DFT results

| Compound | Symmetry | Functional | Density [g/cm³] | Mean distance to the nearest neighbour [Å] | Lattice constant a [Å] | Lattice constant b [Å] | Lattice constant c [Å] | Mean distance from the Zr site to its 4 nearest neighbours [Å] |
|---|---|---|---|---|---|---|---|---|
| ZrSiGe₂ | Pmm2 | DFT-PBEsol | 5.621 | 2.557 | 2.984 | 3.052 | 8.582 | 2.716 |